Task: estimate the r²SCAN+rVV10 result for intermetallic Y$_{12}$Ni$_{6}$Sn in Im-3.
Answer: density of states within about 0.4 eV of the Fermi level 0.782 states/eV per atom

Task: estimate the HSE06 result for the point defect V$_\text{C}^{0}$ in tantalum aluminum carbide Ta$_{2}$AlC in R3m (28-atom cell).
Answer: density of states within about 0.4 eV of the Fermi level 0.260 states/eV per atom

Task: estimate the PBEsol result for the point defect Ni$_\text{Zn}$ (next to 1 Al, 8 Au and 5 Zn) in intermetallic Au$_{5}$Zn$_{4}$Al in P4/mmm (1 in 16).
Answer: density of states within about 0.4 eV of the Fermi level 0.256 states/eV per atom

Task: estimate the r2SCAN result for the point defect Li$_\text{Nb}$ in niobium telluride Nb$_{3}$Te in Pm-3n (4.17% Li).
Answer: density of states within about 0.4 eV of the Fermi level 0.528 states/eV per atom